Calculated properties

[r2SCAN+rVV10] β-Si3N4(0001) with surface densities of 6.0 nm⁻² for NH2 and 6.0 nm⁻² for NH, band of the rock of CH2 bonded to C and N (mixed with the rock of CH3 bonded to C; one mode per cell) at the reacting site after the step N-H* + Hf(NEtMe)4 → N-Hf(NEtMe)3* + HNEtMe, computational cell 1.5 nm² in area (remark: such values missed their lab check in r2SCAN+rVV10; the product may have lower forms): vibrational frequency in the harmonic approximation = 803 cm^-1, vibrational wavenumber in the harmonic approximation with hydrogen exchanged for deuterium = 589 cm^-1
[r2SCAN meta-GGA] Ge-doped BAs (F-43m, 5.7×10²⁰ cm⁻³, 1.56% of B sites substituted), neutral dopants in a periodic supercell, undoped r2SCAN lattice parameters, without SOC (remark: the same calculation in HSE06 missed its lab check): calculated host band gap change from the same number of free electrons alone (jellium countercharge, no dopant atoms) = -0.005 eV, Drude effective mass of the pure host with as many conduction electrons on a homogeneous positive background = 0.330 m₀, unscreened plasma energy ħω_p of the undoped host at the same electron density in jellium = 1.55 eV
[ωB97X-D3(BJ)] transition state of the gas-phase protolysis MoH2(EtCp)2 + N2H4 → MoH(NH2NH)(EtCp)2 + H2, singlet-state reaction: length of the Mo-H bond being cleaved = 2.44 Å, Mayer bond order (MBO) of the Mo–H bond being broken = 0.70, length of the H-N bond being cleaved = 1.05 Å, Mayer bond order (MBO) of the H–N bond being broken = 0.83, length of the forming Mo–N bond = 2.21 Å, Mo–N Mayer bond order (forming bond) = 0.51
[r2SCAN meta-GGA] HfO2 (Pca21), Mg on Hf's site, net spin 1 μB at charge +1 and 0 μB at charge 0, in a metastable form at charge 0 (remark: the same atoms are lower as another defect): mass-weighted atomic displacement between the relaxed +1 and 0 charge states = 2.47 amu^½ Å, ΔR_max between charge states +1 and 0 = 0.14 Å
[one-shot HSE06 on r2SCAN+rVV10 orbitals and geometries] 6-cation-layer free-standing (100) slab of α-PbO2-structured GeO2 (Pbcn), top and bottom surfaces each with 1 HF added per 25 Å², Miller indices of the 4.3 × 5.3 × 4.8 Å cell (remark: not checked against measurements; sensitive to the arrangement of H): ΔIP vs. bare film (bulk VBM reference, mean of both surfaces) = -0.17 eV
[GGA-PBEsol] P at an interstitial site in the Σ3(111)[1-10] symmetric tilt grain boundary of bcc W, 1 P atom per 0.17 nm² of GB, loaded normal to the GB at 0 K, lateral dimensions fixed, 30-site bicrystal, minimum width 4.5 Å, GB spacing 14 Å, strain relative to the clean bicrystal length, tension positive: stress along the loading direction at 14.25% strain = 26.2 GPa
[r2SCAN meta-GGA] rhodium at the Σ3 (111)[1-10] symmetric tilt grain boundary in fcc copper, most favorable segregation site, 1 solute per 0.66 nm²: distance from the Rh solute to the nearest Cu atom = 2.55 Å, Bader charge on the Rh solute atom = -0.42 e, Voronoi polyhedral volume of the Rh solute atom = 11.8 Å3
[RPBE] Ag diffusion along the coincidence interface of Cu(111) with N-terminated wurtzite AlN(000-1), 13:9 lattice match, 13.9° rotation, strains of -2.2% and -2.2% in AlN (remark: the same calculation in r2SCAN missed its lab check; an idealized interface; the cell's two interfaces act on each other across the thin layer): solute segregation energy from the preferred site in bulk copper (negative for binding) = -0.28 eV
[r2SCAN+rVV10//rev-vdW-DF2] SiH2Cl2 adsorbate on the Si termination of NbSi2(10-12) with an existing CH3 adlayer (7.8 CH3 nm⁻²), slab area 1.53 × 10⁻¹⁴ cm² per cell (remark: the same calculation in rev-vdW-DF2 missed its lab check on clean surfaces; the surface itself rearranges; it may split as it lands; may include a further rebuilding of the surface): adsorption energy E_ads (negative = bound) = -0.28 eV
[r2SCAN + harmonic transition-state theory] ZrN (Fm-3m, no. 225), O interstitial migration, P_H2O = P_H2 = 1 bar, hypothetical dilute solution with compound formation suppressed (remark: not checked against measurements): log10 P (permeability in atoms/m/s, T = 100 °C) = -31.4, log10 P (permeability in atoms/m/s, T = 400 °C) = -8.2, log10 P (permeability in atoms/m/s, T = 800 °C) = 2.7
[rev-vdW-DF2] hydroxyl-covered (0001) face of alpha-Al2O3 with 15.3 bridged OH groups/nm², band of the bend of OH bonded to two Al (the 3rd highest in wavenumber of 3 such; 2 modes per cell) at the reacting site after the step Ru(dmbd)(CO)3 → Ru(dmbd)(CO)2* + CO (dmbd = 2,3-dimethylbutadiene), computational cell 1.4 nm² in area (remark: not checked against measurements; the product may have lower forms; less sure, as it couples to atoms that were held): I_IR per cell (E ⊥ surface) = 22 km/mol
[r2SCAN+rVV10 on rev-vdW-DF2 geometries] adsorbate-free monoclinic ZrO2(001) surface, ordered monolayer of the phosphonic acid C8H19O3P (R-PO(OH)2 → RPO3H* + H*, R = octyl, H* on a surface anion), 3.73 molecules per square nanometre, with 1 in the computational cell (remark: not checked against measurements; the surface may rebuild to a lower form): per-molecule reaction energy ΔE_r (from the uncoated surface and gaseous reactant, ΔE_r < 0 favorable) = -4.18 eV
[RPBE//rev-vdW-DF2] Al(CH3CH(CH2)CH3)I(ads) → AlI(ads) + CH3CH(CH2)CH3(ads) on D0₂₃ ZrAl3(110) (Al-terminated): transition-state energy relative to the adsorbed reactant = 0.52 eV
[r2SCAN meta-GGA] amorphous In-Ga-Zn oxide (In:Ga:Zn = 4:1:1), O atom (bonded to 2 In and 1 Ga at 1.85 to 2.17 Å), defect-free, quenched sample 7 (remark: such values missed their lab check; a learned potential made the glass): ¹⁷O quadrupolar coupling constant C_Q = 5.21 MHz, η_Q = 0.63
[a mean-field microkinetic model on rev-vdW-DF2 (worse than guessing on published processes)] TiF4/SiH4/H2 thermal ALD of TiSi2 on Si/Ti-terminated C54-TiSi2(131) (a < b < c axes), doses: 10 Pa for 2 s then 100 Pa for 10 s then 100 Pa for 10 s, with 5 s purges (remark: this model missed its lab check; some by-products' volatility is assumed; saturation is unsure, as dense layers rebuild the surface; by-products leave only because the model's crowding weakens their binding; self-limited growth): net growth per cycle (GPC) of Si at 400 °C = 0.80 atoms/nm², net growth per cycle (GPC) of Ti at 400 °C = 0.40 atoms/nm²
[RPBE//rev-vdW-DF2] the reaction TiCpCl2* → TiCl2* + (Cp)* on Si/Ti-terminated Ti5Si3(0001) (remark: the program warned about an electronic state; an adsorbate's ring lies on the surface, and has nearly left its metal): transition-state energy relative to the adsorbed reactant = 0.76 eV
[PBEsol on r2SCAN geometries] amorphous La2Si2O7 with one added Mg atom, Fermi level at the middle of the band gap (remark: not checked against measurements; a learned potential made the glass): most stable charge state = 2 e
[ωB97M-V/SMD//B3LYP-D4] aqueous reaction of water with the SiO2 model cluster Si(OSiH3)(OH)2-OH that breaks the Si–O bond, associative reaction in pure water with 3 more waters included explicitly (remark: this method missed its lab check): ΔG‡ at 25 °C (maximum rise in G from the reactants or any prior minimum) = 84.8 kJ/mol, per-bond log10 TST rate (rate in s⁻¹) in water alone at T = 25 °C = -2.1
[RPBE//rev-vdW-DF2] the reaction RuOF4* → RuOF3* + F* on Ru(0001) precovered with 15.7 Zn per nm², 1.02 nm² cell (remark: the barrier may be far too high, as the path may not begin at the reactant's lowest pose): E_a,app (from the gas-phase reactant) = -0.69 eV
[r2SCAN meta-GGA] amorphous Ga-Zn oxide (Ga:Zn = 5:1), Ga atom (bonded to 5 O; 3.96 Å from the defect) at an O vacancy with one H 2.2 Å away (charge -1; as H on metal; the missing O was bonded to 2 Ga and 1 Zn; the metals nearest to the vacant site are Ga at 1.6 Å, Ga at 1.7 Å, Zn at 2.4 Å, Ga at 3.0 Å and Ga at 3.1 Å) (remark: such values missed their lab check; a learned potential made the glass; metals trap two of the electrons): gallium-71 quadrupolar coupling C_Q = 5.4 MHz, η_Q = 0.34
[r2SCAN on r2SCAN+rVV10 geometries] a free-standing (111) film of 6 cation layers cut from polar orthorhombic (Pca21) ZrO2, polar axis c, 1×2 cell, with 2 × (OH⁻ added on the positive face and H⁺ added on the negative face), doped with 2 Y for Zr and 1 O vacancy per 92 Å² cell, dopants in the outermost cation layer at the polarization's negative face (remark: not checked against measurements; includes a lasting rearrangement of the host): solution energy relative to bixbyite Y2O3 and monoclinic ZrO2 = -0.596 eV per Y
[HSE06 on r2SCAN geometries] amorphous In-Ga-Zn oxide (In:Ga:Zn = 1:4:1), O atom (bonded to 1 In and 2 Ga; 2.74 Å from the defect) at interstitial H (charge -1; as H on metal; nearest metals Ga at 1.7 Å, Ga at 1.8 Å, Ga at 2.7 Å, Ga at 2.9 Å and Zn at 3.2 Å) (remark: such values missed their lab check; a learned potential made the glass; usually not the lowest form at this charge): ¹⁷O quadrupolar coupling constant C_Q = 5.85 MHz
[r2SCAN meta-GGA] InP, C atom occupying a P lattice site complexed with a Se atom occupying a P lattice site, most stable geometry for each charge state: relaxation volume in charge state 0 = -14.6 Å3, biaxial strain coefficient of the defect formation energy ((001) plane, tensile positive), lowest value over all orientations, charge state 0 = 51 meV/%, biaxial strain coefficient of the defect formation energy ((001) plane, tensile positive), highest value over all orientations, charge state 0 = 59 meV/%, rate of change of the formation energy with uniaxial-stress tensile strain along [110], q = 0, lowest value over orientations = 21 meV/%, highest slope of formation energy vs. tensile strain among defect orientations, uniaxial stress along [110], charge 0 = 30 meV/%
[HSE06 hybrid DFT] Ge dangling bond, two Ge and one Si backbonds, near the SiO2/Si0.25Ge0.75(001) interface with relaxed Si0.25Ge0.75, 0.5 Å into the Si0.25Ge0.75 from interface 2, total charge 0, reaction: Ge• + HF → Ge-F + H (remark: one path at one site in one model; the released atom ends up bonded, not free; not checked against measurements): energy of the initial state with respect to the neutral dangling bond plus free HF = 0.03 eV, E_TS − E(DB⁰) − E(HF, gas) = 1.29 eV, FS energy referenced to the separated reactants, neutral dangling bond and gas-phase HF = -0.08 eV